Computed values

| Crystal | Space group | System | Theory | Remark | Cell spin magnetic moment [μB] | Largest on-site spin moment [μB] |
|---|---|---|---|---|---|---|
| CdCr₂S₄ | I4₁/amd, #141 | Al_Cd defect, site fraction 1/4 | optB88-vdW | doubtful: the moment doesn't fit the electron count, so bands are partly filled on this k-mesh | 24 | 3.050 |
| ordered In₀.₂₅Ga₀.₇₅Se | P3m1, #156 | Cd_In defect, site fraction 1/4 | PBE+D3 | doubtful | 0.003 | 0.000 |
| WMoSe2Te2 | P3m1 | Bi substituting for Te (next to 3 W), 1 in 8 | LDA | doubtful | 0.001 | 0.000 |
| ordered WS₁.₅Se₀.₅ | P3m1, #156 | N_S defect (site 2 of 3), site fraction 1/12 | PBE | doubtful | 0.000 | 0.000 |
| cubic Li₃Sb | - | Vac_Sb× defect, 32-site supercell | LDA | doubtful: the moment doesn't fit the electron count, so bands are partly filled on this k-mesh | 0.852 | 0.060 |
| HfSnSi2O8 | I-4m2 | B substituting for Si (site 1 of 2), 25% B | LDA | - | 1 | 0.222 |
| SiC | P3m1 | N substituting for C (site 3 of 5), 1 in 20 | PW91 | doubtful | 0.121 | 0.005 |
| delafossite CuScO₂ | R-3m, #166 | Vac_Cu× defect, 28-site supercell | PBE+U | doubtful | 1 | 0.146 |